First-principles data

DFT-PBEsol run on clean Ru(0001) surface, band of the antisymmetric C-H stretch of CH3 bonded to C (2 modes per cell) at the reacting site before the step Et* → CH2=CH2* + H* (earlier: Et is adsorbed alone), lateral cell size 1.0 nm² (remark: such values missed their lab check in r2SCAN+rVV10) finished: intensity-weighted harmonic frequency ΣI_iω_i/ΣI_i = 3012 cm-1
harmonic transition-state theory on optB88-vdW//rev-vdW-DF2 run on the reaction SiH3CH3* → CH3* + SiH3* on Si-terminated PtSi(011) (axes b < a < c) precovered with 17.7 Pt per nm², 1.58 nm² cell (remark: the same calculation in rev-vdW-DF2 missed its lab check on clean surfaces' barriers; a bond is so stretched that an adsorbate may be little more than its pieces; only an estimate, as no saddle converged) finished: log10 of the reverse rate coefficient in s⁻¹ per surface site at 300 °C, for unit coverages of the reacting species = -5.2
harmonic transition-state theory on RPBE//rev-vdW-DF2 run on CH₃CH₂CH(ads) → CH₃CH₂C(ads) + H(ads) on Si-terminated Mo₅Si₃(110) finished: decadic logarithm of the forward rate coefficient in s⁻¹ at 200 °C = 7.4, decadic logarithm of the forward rate coefficient in s⁻¹ at 300 °C = 8.4, decadic logarithm of the forward rate coefficient in s⁻¹ at 400 °C = 9.1, log10 of the reverse rate coefficient in s⁻¹ per surface site at 300 °C, for unit coverages of the reacting species = 6.4
r2SCAN+rVV10 run on initially bare β-Si3N4(10-10), after adsorbing 2.3 HBr per nm², 1.32 nm² cell (remark: a rebuilt layer, which a real surface needn't reach; from a provisional projection) finished: baseline mean ICOHP per surviving N–Si back bond, prior to modification, surface N that goes on to bond 1 added H = -10.63 eV, average N-Si back-bond ICOHP after surface modification (unbroken bonds, surface N with 1 added H) = -8.63 eV
harmonic transition-state theory on optB88-vdW//rev-vdW-DF2 run on *HCHO → *CH₂ + *O on Rh(111) predosed with chlorine to 6.0 atoms nm⁻², simulation cell of 1.01 nm² in the surface plane (remark: the same calculation in rev-vdW-DF2 missed its lab check on clean surfaces' barriers) finished: decadic logarithm of the forward rate coefficient in s⁻¹ at 200 °C = -1.3, decadic logarithm of the forward rate coefficient in s⁻¹ at 300 °C = 1.0, decadic logarithm of the forward rate coefficient in s⁻¹ at 400 °C = 2.7, log10 of the reverse rate coefficient in s⁻¹ per surface site at 300 °C, for unit coverages of the reacting species = 3.7, log10 of the reactive uptake coefficient at 300 °C, excluding site blocking by the layer = -9.4
PBEsol on r2SCAN+rVV10 geometries run on nonpolar o-phase (Pbcn) HfO₂ (011) film with 8 layers of metal ions and vacuum on both sides, indexed with a = 4.9 Å, b = 5.7 Å, c = 5.2 Å, coverage of 2 H₂O per 38 Å² on each surface (remark: not checked against measurements; sensitive to the arrangement of H) finished: vacuum-level difference ΔE_vac between the two sides (absolute value) = 0.04 eV
PBE0-D3(BJ) on r2SCAN+rVV10 geometries run on amorphous-phase ZnSnO₃, reaction Zn-O + NH3 → Zn-NH2 + H-O of one molecule with one Zn-O bond, at one 1.96 Å bond picked for a low product, with the attacked Zn bonded to 4 O, and the leaving O to 3 Zn and 1 Sn at angles of 98°, 109° and 148° to the bond (remark: the same calculation in r2SCAN+rVV10 missed its lab check on reaction energies; a learned potential made the glass; other bonds change too; the search is unsure in glasses with a metal; the attacked bond doesn't fully break; includes a lasting rearrangement of the glass) finished: ΔE_rxn (vs. free molecule + empty glass, negative = favourable) = 0.30 eV
DFT-HSE06 run on AlN (aluminum nitride), Si-vacancy pair (Si(Al)–V(N)), charge +1, spin 1/2, about Cs symmetry, nucleus: Si with 3 N at 1.79 to 1.80 Å, part of the defect and with the most spin (remark: the isotropic part lacks core polarization) finished: ²⁹Si a_iso = -684 MHz, A_dip(²⁹Si) (A∥ = A_iso + 2A_dip) = -39.7 MHz
optB88-vdW//rev-vdW-DF2 run on reaction AlH(CH3)2* → Al(CH3)2* + H* on Al-terminated RuAl(100) precovered with 1.9 dmbd per nm², 1.61 nm² cell, dmbd: 2,3-dimethylbutadiene (remark: the same calculation in rev-vdW-DF2 missed its lab check on clean surfaces' barriers) finished: activation energy from the adsorbed reactant = 1.34 eV, transition-state energy relative to the gas-phase reactant = -0.46 eV
r2SCAN+rVV10 run on AlEt3 adsorbed on hydroxylated β-Ga2O3(010), with 5.8 terminal OH and 5.8 bridging OH per nm², molecularly adsorbed at 0.73 per nm² finished: minimum Al-O distance between adsorbate Al and surface O = 1.92 Å, largest Al-C bond length change, adsorbed minus free molecule = 0.045 Å
r2SCAN with a full core hole run on amorphous In-Ga-Zn oxide (In:Ga:Zn = 1:3:2), hydroxyl's O at interstitial H (charge +1) (remark: such values missed their lab check; a learned potential made the glass; some sites include a lasting rearrangement of the glass) finished: O K-edge absorption onset shift relative to the same atom without the defect, maximum over 35 sites = 2.39 eV, spread (1 s.d.) of the X-ray absorption onset shift at the oxygen K edge among 35 sites = 0.35 eV, edge-onset shift of the O K-edge X-ray absorption, same atom with versus without the defect, mean over 3 sites bonded to 2 Ga = 1.88 eV, O K-edge onset shift relative to the same atom without the defect, averaged over the 5 sites bonded to 1 Ga and 1 Zn = 1.65 eV, O K-edge onset shift relative to the same atom without the defect, averaged over the 3 sites bonded to 1 Ga and 2 Zn = 1.93 eV, O K-edge onset shift relative to the same atom without the defect, averaged over the 6 sites bonded to 1 In and 1 Ga = 1.90 eV
DD-r2SCAN run on monoclinic ZrO₂, Cu replacing Zr (Cu(Zr)), total magnetization (μB): 1 for q = 0, 0 for q = -1 (remark: the spin is unsure) finished: ΔQ (0/-1) = 2.80 amu^½ Å, largest shift in atomic position between the relaxed 0 and -1 charge states = 0.18 Å
PBEsol at r2SCAN's lattice run on hexagonal GeO₂, F-H pair (F(O)–Hᵢ), C1-symmetric defect with net charge 0 finished: d(H–Ge) at the defect = 1.501 Å, d(F–Ge) at the defect = 1.744 Å
r2SCAN+rVV10 run on 4H-SiC(000-1) with a full H monolayer on the surface C atoms, after 9.2 nm⁻² of the H have been replaced by Cl, lateral cell area of 0.98 nm² (remark: a rebuilt layer, which a real surface needn't reach; from a provisional projection; on the hexagonally stacked one of this polytype's two terraces) finished: average Cl–Si ICOHP of added Cl bonded to 1 Si = -7.88 eV, ⟨ICOBI⟩(Cl–Si), added Cl, CN_Si = 1 = 0.91
PBEsol on HSE06 geometries run on diamond cubic Si [Fd-3m], Pt on Si's site next to S on Si's site, charge 0, spin 1, about C3v symmetry, nucleus: Pt with 3 Si at 2.32 to 2.33 Å and 1 S at 2.42 Å, part of the defect and with the most spin (remark: transition-metal guests' couplings missed their lab check; the ground state is unsure; a mean over unlike nuclei or directions; not a gapped ground state in this method; sensitive to the k-mesh; much of the isotropic part may be the PAW potential's error; rough, as it's sensitive to the k-mesh; the orbital term is left out, and may be large) finished: ¹⁹⁵Pt isotropic hyperfine constant = -61.0 MHz
DFT-r2SCAN run on MgO (magnesium oxide), Re replacing Mg (Re(Mg)), q = -1 finished: Re off-site displacement Δr = 0.00 Å
HISS run on α-quartz SiO₂ [P3₂21], vacancy-H pair (V(O)–Hᵢ), total magnetization (μB): 0 for q = +1, 1 for q = 0 (remark: one charge is never the lowest (negative U); one vibration describes it poorly; from an extrapolated curve; such values missed their lab check) finished: Huang-Rhys parameter for charge state 0, from the relaxed geometry of charge state +1 = 220
r2SCAN+rVV10 run on initially clean GaN(10-10) after adsorption of 6.1 Cl atoms per nm², reaction Cl(g) → Cl(surface), lateral cell area of 0.99 nm² (remark: not checked against measurements; a rebuilt layer, which a real surface needn't reach) finished: mean energy change of the reaction on going from zero to this coverage = -2.94 eV
DFT-r2SCAN run on polar orthorhombic (Pca21) HfO₂ with Mg on 3.12% of the cation sites and Nb on 6.25% of the cation sites, cell and ions relaxed to zero stress, single Hf₂₉Nb₂MgO₆₄ SQS cell (remark: not checked against measurements) finished: unit-cell dimension a = 5.242 Å, unit-cell dimension along the b axis = 5.016 Å, c-axis lattice constant = 5.051 Å
transition-state theory on PBEsol run on individual Ge atom on the (100) surface of Mo (remark: the same calculation in r2SCAN+rVV10 missed its lab check on barriers; the prefactor is assumed, and may be tenfold off) finished: adatom-surface atom exchange rate per path at 25 °C = 3e-19 s⁻¹, adatom-surface atom exchange rate per path at 100 °C = 5.8e-13 s⁻¹, adatom-surface atom exchange rate per path at 250 °C = 8.3e-06 s⁻¹, adatom-surface atom exchange rate per path at 400 °C = 0.078 s⁻¹
DFT-HSE06 run on interstitial O near the interface of SiO2 on Si(111), 0.4 Å into the Si from interface 2, bonded to 2 Si at charge 0 (remark: one site in one model; shallow levels aren't counted) finished: charge state stable for all Fermi levels in the Si band gap = 0.00 e
r2SCAN with half a core hole run on a-In-Zn-O (cation ratio In:Zn = 5:1), O atom (neighbours In at 2.08 Å (which has 5 O), Zn at 2.11 Å (4 O), In at 2.20 Å (5 O), In at 2.36 Å (6 O); 2.85 Å from the defect) at an O vacancy (charge 0; the missing O was bonded to 2 In and 1 Zn; nearest metals Zn at 1.7 Å, In at 2.1 Å, In at 2.5 Å, Zn at 2.7 Å and In at 3.0 Å), broadened by 1 eV, energy scale aligned to the experimental peak of ZnO (remark: not checked against measurements; a learned potential made the glass; it may ionize in a larger cell) finished: peak absorption cross section at the oxygen K edge (1st peak out of 3) = 1.44 Mb, oxygen K-edge photoabsorption cross section at peak 2 of 3 = 0.76 Mb, σ_peak (O K-edge XAS, peak 3 of 3) = 0.45 Mb
r2SCAN on HSE06 geometries run on ordered Hf₀.₅Zr₀.₅O₂ [Pc], La-H pair (La(Zr)–Hᵢ), polar orthorhombic phase, Hf and Zr in alternate (001) planes, charge -1, spin 1/2, about C1 symmetry, nucleus: Zr with 7 O at 2.12 to 2.38 Å and 1 H at 2.43 Å, with the most spin (remark: hardly checked against measurements for such a metal; this charge is never the stable one; the orbital term is left out, and may be large; the isotropic part lacks core polarization; in a test radical the isotropic part was over 25% off the all-electron value) finished: ⁹¹Zr dipolar hyperfine term T (A∥ = a_iso + 2T) = -9.82 MHz
r2SCAN+rVV10 run on GaAlSb2 [P-4m2], Ir on Al's site, an ordered alloy (remark: this charge state isn't settled) finished: minimum Ir–Sb interatomic distance in charge state 0 = 2.55 Å, distance of the Ir atom from the lattice site, charge 0 = 0.21 Å, minimum Ir–Sb interatomic distance in charge state -1 = 2.54 Å, distance of the Ir atom from the lattice site, charge -1 = 0.17 Å
r2SCAN+rVV10 run on clean Ir(111) surface, loss peak (mostly the Ir-H stretch of IrH bonded to 9 Ir) in the infrared difference spectrum (after less before, reacting groups only, field normal to the surface, 20 cm-1 line width) of the step C5H5* + H* → CpH (earlier: CpH dissociates at a bond to H), lateral cell size 1.0 nm² (remark: not checked against measurements; the product may have lower forms) finished: IR intensity loss per cell (equivalent single line of the same peak height) = 2.5 km/mol
r2SCAN+rVV10 run on GaAs(110) with coadsorbed OH and H, one on each first-layer Ga and As atom, respectively, F atom (in F5W; bonded to W; F-W 1.85 Å; one of 4 alike) of the adsorbed product of the step O-H* + WF6 → O-WF5* + HF, at a coverage of 0.74/nm² (remark: the surface is metastable, as it has a lower form; the product may have lower forms) finished: z − z(top heavy atom of the adsorbate-free surface) = 2.2 Å
rev-vdW-DF2 run on gaseous Ni(tBu-dad)2, from the crystal with space group P21/c finished: net dipole moment = 0.02 D, smallest harmonic vibrational wavenumber ν̃_min = 41 cm-1, average length of the Ni–N bonds = 1.892 Å
r2SCAN+rVV10 on rescaled rev-vdW-DF2 geometries run on outward hopping of atomic N at the Ti(0001) facet, 1.9 N/nm², most stable site at 2.15–4.3 Å depth → most stable site at depth ≤ 2.15 Å (remark: the same calculation in rev-vdW-DF2 missed its lab check; magnetic, but relaxed without spin) finished: overall activation energy (no ZPE) = 2.37 eV
RPBE run on substitutional Zn at the Rh site of the Σ5 (310)[001] symmetric tilt grain boundary in CsCl-type RhAl, Γ = 1/0.84 atoms/nm² (remark: not checked against measurements) finished: free-surface minus interface segregation energy per solute atom (Rice-Wang, negative = embrittling), with the most stable site on either fracture surface = -1.39 eV
binary-encounter-Bethe (BEB) theory on G0W0 levels//ωB97X-D3(BJ) run on gaseous Al(NEtMe)2, name: bis(ethylmethylamido)aluminium (remark: not checked against measurements) finished: electron collisional ionisation rate coefficient in a Maxwellian plasma with kT_e = 2 eV = 1.2e-15 m³/s, electron collisional ionisation rate coefficient in a Maxwellian plasma with kT_e = 3 eV = 7.5e-15 m³/s, electron collisional ionisation rate coefficient in a Maxwellian plasma with kT_e = 5 eV = 4.2e-14 m³/s, electron collisional ionisation rate coefficient in a Maxwellian plasma with kT_e = 10 eV = 2e-13 m³/s
transition-state theory with Eckart tunneling on PBE0-D3(BJ)//ωB97X-D3(BJ) run on the gas-phase ligand exchange VCl4 + Al(CH3)3 → V(CH3)Cl3 + Al(CH3)2Cl (remark: not checked against measurements; part of the path wasn't followed, so the barrier may be higher; overstated, as the saddle lies below the reactants) finished: log10 k_HPL at 100 °C (k in cm³/molecule/s) = -12.4, log10 k_HPL at 200 °C (k in cm³/molecule/s) = -12.8, log10 k_HPL at 300 °C (k in cm³/molecule/s) = -13.1, log10 k_HPL at 400 °C (k in cm³/molecule/s) = -13.2
G₀W₀@r2SCAN + r2SCAN+rVV10 relaxation energies run on rock salt PbSe [Fm-3m], C replacing Pb (C(Pb)) (remark: a lower state may be missing; spin-orbit coupling matters here, and is left out; not converged with the cell's size; not checked against measurements) finished: (2+/1+) double donor level above the valence band = 0.73 eV